Computed values

* monoclinic CsAsH(0 1 0) in C2/m, monoclinic, thickness t = 8.5 Å: HSE electron affinity 2.3 eV
* PbF3 in Fm-3m, (001) surface, 4.5 Å film: r2SCAN+rVV10+SOC electron affinity 5.2 eV
* monoclinic In2S3(1 0 0) in P2_1/m, monoclinic, thickness t = 12.4 Å: TASK electron affinity 5.5 eV
* SrWO4, (010) film, about 12 Å thick (on the ordered crystal's own axes), with S for the outermost O: GGA-PBEsol electron affinity 4.4 eV